{"formula": "monoclinic HfO2(001) on amorphous SiO2", "case": "O atom (bonded to 1 Si at 1.65 Å and 2 Hf at 2.09 to 2.12 Å; 2.4 Å from the defect's centre; 0.2 Å into the monoclinic HfO2 from the interface) at an O vacancy (charge 0; 2.6 Å into the monoclinic HfO2 from the interface) in a stack", "xc": "HSE06", "remark": "one small model of the interface", "ground-state intrinsic atomic orbital (IAO) charge on the oxygen atom [e]": -0.82}
{"formula": "H in an interstitial site of the Σ3 (112)[1-10] symmetrical tilt boundary in CsCl-structured IrAl", "case": "lowest-energy interstitial site, one solute atom per 0.88 nm²", "xc": "r2SCAN", "remark": "not checked against measurements", "energy of the segregated solute minus that of the solute at an interstitial site in bulk IrAl [eV]": -1.05}
{"formula": "Al", "sg": "#225", "case": "interstitial H paired with Cu substituting for Al, 108-site cell, d_pair = 4.40 Å, 1 host neighbor in common, CN(H–Al) = 4", "xc": "r2SCAN", "excess relaxation volume of the pair over the two separated defects combined [Å³]": 0.0, "largest displacement among the host lattice atoms [Å]": 0.18, "Bader charge on Cu [e]": -0.85, "shortest Cu-Al interatomic distance [Å]": 2.72, "Cu off-site displacement [Å]": 0.07, "Bader charge on H [e]": -1.16}
{"formula": "gaseous IrHCl3⁺", "case": "cation of: trichlorohydridoiridium", "xc": "ωB97M-V//ωB97X-D3(BJ)", "ground-state spin multiplicity (2S + 1)": 1}
{"formula": "amorphous InGaZnO4 (cooled at 3 K/ps)", "case": "In atom (bonded to 6 O; 3.24 Å from the defect) at interstitial H (charge -1; as H on metal; nearest metals In at 1.8 Å, Ga at 2.7 Å, Zn at 2.9 Å, Ga at 2.9 Å and In at 2.9 Å)", "xc": "HSE06 on r²SCAN geometries", "remark": "such values missed their lab check, which had only other elements; a learned potential made the glass; usually not the lowest form at this charge; includes a lasting rearrangement of the glass", "¹¹⁵In NQCC (C_Q) [MHz]": 228}
{"formula": "W", "sg": "#229", "case": "substitutional Ag (W site) at the 1/2⟨111⟩ dislocation of screw character, 1/2⟨111⟩ dislocation, line along ⟨111⟩, one defect every 8.2 Å along the dislocation", "xc": "RPBE on PBEsol geometries", "remark": "the same calculation in r2SCAN missed its lab check", "binding energy to the dislocation (positive = attractive) [eV]": 0.97}
{"formula": "GaN", "sg": "#186", "case": "substitutional Al on the Ga site at a pure-screw threading dislocation (b = c), Burgers vector b = [0001], ξ ∥ [0001], most stable core structure found, defect spacing of 10.4 Å along the dislocation line", "xc": "HSE06 on r²SCAN geometries", "remark": "the same calculation in r2SCAN missed its lab check in Si", "segregation energy to the dislocation for charge state 0, sign chosen so that positive means attraction [eV]": 0.09}
{"formula": "polar Pca2_1 Hf0.5Zr0.5O2(001) slab between the Ta faces of two TaN(111) electrodes shorted together", "case": "8 cation planes thick, ordered alloy, rock-salt TaN strained to fit the film, abrupt single-domain model, polarization counted from cubic fluorite, polarized from bottom to top, with one O moved from the film's outermost layer into the electrode at the bottom interface, one per 79 Å², neutral cell, planes counted from the interface that the polarization points away from", "xc": "r²SCAN+rVV10", "remark": "not checked against measurements; an electrode reconstructed; the defect is spread over several sites", "g(EF) for cation layer 7 [per eV per cation]": 0.0084, "g(EF) for cation layer 8 [per eV per cation]": 0.19}
{"formula": "P-adsorbed RuSi(110) (CsCl-type, mixed Ru/Si termination)", "case": "0.97 nm² surface supercell", "xc": "rev-vdW-DF2", "work function at a coverage of 1.0 per nm² [eV]": 5.17, "average net Bader charge on each adsorbate at 1.0 nm^-2 [e]": -0.50, "work function at a coverage of 4.1 per nm² [eV]": 5.22, "average net Bader charge on each adsorbate at 4.1 nm^-2 [e]": -0.28, "work function at a coverage of 6.2 per nm² [eV]": 5.25, "average net Bader charge on each adsorbate at 6.2 nm^-2 [e]": -0.27}
{"formula": "gaseous ZrF4 in the saturated vapor over solid ZrF4", "case": "framework structure, space group P42/m, 8 formula units per primitive cell", "xc": "r²SCAN+rVV10//rev-vdW-DF2", "remark": "the same calculation in rev-vdW-DF2 missed its lab check on differences between like compounds; melting and decomposition are ignored", "mole fraction in the saturated vapor at a total pressure of 1 Torr": 1}
{"formula": "gaseous ZnEt2(AsH3)", "case": "name: (arsine)diethylzinc", "xc": "ωB97M-V//ωB97X-D3(BJ)", "remark": "not checked against measurements; the ion is at best metastable", "adiabatic electron affinity EA_ad [eV]": -0.29, "first VDE of the corresponding monoanion [eV]": 1.14}
{"formula": "methylated amorphous SiO2 (a model of SiOCH), with 2.8 Si-CH3 and 1.4 OH per nm², carrying the product of O-H* + Ru(cymene)(chd) → O-Ru(cymene)(chd·H)*", "case": "reaction Ru(cymene)(chd·H)* + H2 → Ru(chd·H)(H2)* + cymene (with further changes of bonds), 1.45 nm² surface unit cell", "xc": "r²SCAN+rVV10", "remark": "not checked against measurements; one patch of a glass that a learned potential made; other bonds change too; the slab may have a lower form", "reaction energy with the products still adsorbed, referenced to the separated reactants [eV]": 0.51, "reaction energy between isolated reactants and isolated products [eV]": 1.29, "desorption energy of the gaseous by-product [eV]": 0.78}